Q: What does HSE06 with spin-orbit coupling where it matters, over all directions give for VIrGe [F-43m, #216]?
A: The effective mass of electrons is 0.60 m0.

Q: What does r2SCAN, quasi-harmonic to first order give for Hf2B2N [R-3m, #166]?
A: The coefficient of linear thermal expansion parallel to c at room temperature from DFT with the r2SCAN functional is 6.1 ppm/°C.

Q: What does r2SCAN+rVV10 give for Cu2CdSiTe2Se2 [Fmm2, #42]?
A: The κ_ph,a (300 K, r2SCAN BTE) is 3.44 W/(m K), the κ_ph(300 K) parallel to b from the Peierls–Boltzmann equation at the r²SCAN level is 3.35 W/(m K), the lattice thermal conductivity along the c axis at room temperature (BTE, r2SCAN) is 2.79 W/(m K), the phonon MFP at 50% of cumulative κ_L at room temperature from the Boltzmann transport equation with r2SCAN is 98.9 nm, the direction-averaged phonon thermal conductivity of the isotopically pure crystal at room temperature from the Boltzmann transport equation with r2SCAN is 3.22 W/(m K) and the four-phonon contribution to the total scattering rate of heat-carrying phonons at room temperature (BTE, r2SCAN) is 17.1 %.

Q: What does DFT-r2SCAN give for Mg5Al6O14 [C2/m, #12]?
A: The heat of formation is -3.2 eV per atom.

Q: What does DFT-r2SCAN give for KCu3Sn2O6 [C2/m]?
A: The atomic volume is 14 Å³/atom.

Q: What does DFT-r2SCAN give for Sc5Zr2TiN8 [I4/mmm, #139]?
A: The net spin moment is 0.0 Bohr magnetons per atom.

Task: estimate the DFT-PBEsol result for Tb5Al3 [P6_3/mcm, #193] (remark: 4f moments left out).
Answer: net spin moment 0.0 Bohr magnetons per atom

Q: What does r2SCAN+U with the gap of VASP's G0W0 from r2SCAN, with independent particles give for MnTi2O5 [Cmcm, #63] (gap: G0W0, wavelength: 193, period: 100, width: 30, height: 150)?
A: The index of refraction of the film at 193 nm is 2.10 and the film k at 193 nm is 1.01.

Q: What does DFT-r2SCAN give for Y3Ta3OsIr4PtSb6 [Pmm2]?
A: The incompressibility is 145 GPa.

Q: What does DFT-HSE06 give for GeNb2Te4 [P-1, #2]?
A: The calculated min. direct gap is 0.49 eV.

Q: What does DFT-r2SCAN give for beta-zirconium nitride bromide?
A: The modulus of rigidity is 18 GPa and the Young's modulus of elasticity is 48 GPa.

Q: What does DFT-r2SCAN give for the (111) surface of CaCuNiO4 [Pnma]?
A: The surface energy γ is 1.4 J/m^2.

Q: What does DFT-r2SCAN give for GeSi3C4 [Pmn2_1, #31] (temperature: 300, grain: 20)?
A: The lattice thermal conductivity along the c axis at room temperature (BTE, r2SCAN) is 207.91 W/(m K).

Task: estimate the DFT-r2SCAN result for ZnV4Se8 [F-43m, #216].
Answer: modulus of rigidity 39 GPa and Young's modulus of elasticity 96 GPa

Task: estimate the DD-r2SCANH with spin-orbit coupling result for MgRh2S4 [Fd-3m, #227].
Answer: difference between the lowest direct and fundamental band gaps (E_dir − E_g) in DD-r2SCANH 0.04 eV

Task: estimate the DFT-PBEsol result for LaZn2Ga2 [I4/mmm, #139].
Answer: heat of formation -0.5 eV per atom

Task: estimate the r2SCAN+rVV10 result for HfRu2Ir2Ga3 [R3m].
Answer: incompressibility 241 GPa

Task: estimate the HSE06+D3 result for Si3C2S2 [P-4m2, #115] (temperature: 300).
Answer: BTE-calculated κ_latt in the direction of easiest heat flow at room temperature (DFT-HSE06) 175.36 W/(m K), direction-averaged LTC in the isotopically pure limit at room temperature (phonon BTE at the HSE06 level) 130.32 W/(m K), relative contribution of four-phonon processes to the scattering of heat-carrying modes at room temperature, from the Boltzmann transport equation with HSE06 5.0 %, phonon MFP at 50% of cumulative κ_L at room temperature from the HSE06 Boltzmann transport equation 207.8 nm, a-axis lattice thermal conductivity at room temperature (BTE, HSE06) 175.36 W/(m K) and HSE06-BTE κ_l ∥ b at room temperature 175.36 W/(m K)

Experiment gives V2O5 (Pmmn) a formation enthalpy of -373 kcal/mol (298 K).
Q: What does r2SCAN+D4 give for V2O5 (vanadium(V) oxide) [Pnma, #62]?
A: The heat of formation is -2.5 eV per atom.

Q: What does DD-RSH-CAM with spin-orbit coupling give for cubic KTO?
A: The offset of the lowest direct gap above the band gap calculated with DD-RSH-CAM is 0.63 eV.

Q: What does an independent-particle absorption spectrum (r2SCAN, shifted to HSE06's gap) give for La2Ti2O5S2 [I4/mmm, #139] (gap: HSE06, wavelength: 589, thickness: 500)?
A: The calculated energy of the absorption threshold above the fundamental gap is 0.72 eV, the refractive index at 589 nm is 2.53 and the birefringence at 589 nm is 0.000.

Task: estimate the DFT-r2SCAN result for SrLaCuS3 [Pnma].
Answer: lattice thermal conductivity along the most conductive direction at room temperature (BTE, r2SCAN) 2.78 W/(m K)

Task: estimate the r2SCAN+rVV10 result for In3TeS2Cl3 [Cmc21].
Answer: atomic volume 28 Å³/atom

Q: What does r2SCAN+rVV10 give for CsRbCd2MnTe4 [Ima2, #46]?
A: The incompressibility is 20 GPa.